With DFT (r2SCAN), we obtain for a neutral missing Al atom (next to 1 N) in Al3Ga4N3P4 (Cm) (pure-element reservoirs, 42-atom supercell) a formation energy of 3.94 eV.
With WC, we obtain for a neutral O vacancy (site 8 of 8) in Mg2CdZn5O8 (R3m) (48-atom cell, from the pure elements) (remark: doubtful: it includes the strain energy of another functional's geometry) a formation energy of 2.20 eV.
Calculations on a neutral H interstitial in Ba2MgUO6 (Fm-3m) (40-atom cell, from the pure elements) with hybrid DFT (HSE06) (remark: doubtful: it includes the strain energy of another functional's geometry) yield a formation energy of 0.51 eV.
Calculations on a neutral missing Pd atom (12-fold site) in Pd5Sr2P2 (P4/mmm) (pure-element reservoirs, 36-atom supercell) with hybrid DFT (HSE06) (remark: doubtful: it includes the strain energy of another functional's geometry) yield a formation energy of 1.17 eV.
Calculations on a neutral missing S atom in LiNaH2S2 (C2) (pure-element reservoirs, 24-atom supercell) with DFT (r2SCAN) yield a formation energy of 2.52 eV.
Calculations on a neutral missing Mg atom (site 3 of 3) in Mg5CaSe6 (C2/m) (pure-element reservoirs, 36-atom supercell) with MACE-MPA-0 (machine-learned potential) yield a formation energy of 3.27 eV.
Calculations on a neutral Al-on-Cu antisite defect (site 2 of 2) in Al6Cu6Ti (C2/m) (pure-element reservoirs, 26-atom supercell) with DFT-PBEsol yield a formation energy of 0.55 eV.
With PET-OMat-S (machine-learned potential), we obtain for a neutral missing Ge atom (site 1 of 2) in TiZrGe4O12 (C2) (pure-element reservoirs, 36-atom supercell) a formation energy of 9.27 eV.